DFT results

| crystal | symmetry | functional | computed band gap [eV] |
|---|---|---|---|
| KBiHf2O6 | P4/mmm | r2SCAN | 2.66 |